* PbNbO3 (lead niobium oxide) (space group Pm-3m): r2SCAN meta-GGA average DOS within approximately ±0.2 eV of the Fermi level 0.381 states/eV per atom
* HfZrSe2Te2, atomically thin sheet: DFT (PBE) (remark: doubtful) average DOS within approximately ±0.2 eV of the Fermi level 0.137 states/eV per atom
* La2FeScO6 (lanthanum iron scandium oxide) (space group P4/mmm): DFT (PBE) (remark: doubtful) average DOS within approximately ±0.2 eV of the Fermi level 0.439 states/eV per atom, spin polarization near EF -88.59 %, maximum local spin moment 1.655 μB
* Pt3Se4S2 (space group R3): PBE+D3(BJ) (remark: doubtful) average DOS within approximately ±0.2 eV of the Fermi level 0.167 states/eV per atom
* YBi2 intermetallic (space group Cmcm): DFT-LDA (remark: doubtful) average DOS within approximately ±0.2 eV of the Fermi level 0.515 states/eV per atom
* Ti2VCu3 intermetallic (space group P3m1), at 8 GPa: rev-vdW-DF2 average DOS within approximately ±0.2 eV of the Fermi level 0.818 states/eV per atom
* zinc-blende GaBi (space group F-43m): r2SCAN meta-GGA average DOS within approximately ±0.2 eV of the Fermi level 0.060 states/eV per atom
* TaWS2Se2 (space group P-6m2), +0.8% uniaxial deformation along [11-20]: PBE+D3(BJ) average DOS within approximately ±0.2 eV of the Fermi level 0.440 states/eV per atom
* BiVO4 (bismuth vanadium oxide) (space group I-4m2), at 5 GPa: vdW-DF-C09 average DOS within approximately ±0.2 eV of the Fermi level 0.072 states/eV per atom
* FeNbSe4 (iron niobium selenide) (space group P-6m2): r2SCAN meta-GGA average DOS within approximately ±0.2 eV of the Fermi level 0.595 states/eV per atom, spin polarization near EF 13.34 %, maximum local spin moment 2.475 μB
* PdPb2 intermetallic (space group I4/mcm), under biaxial strain of +1% in the (001) plane: DFT (PBEsol) average DOS within approximately ±0.2 eV of the Fermi level 0.484 states/eV per atom, strain energy 1.724 meV/atom, ⟨σ∥⟩ (tension positive) 1.246 GPa
* Ti2SiPb (space group P-6m2), -1% biaxial strain in the (0001) plane: r²SCAN+rVV10 average DOS within approximately ±0.2 eV of the Fermi level 0.608 states/eV per atom